First-principles data

At the r2SCAN level, the SrGa$_{2}$Sb$_{2}$O$_{7}$ (11$\bar{2}$0) surface in R32, No. 155 shows a specific surface energy of 0.75 J m-2.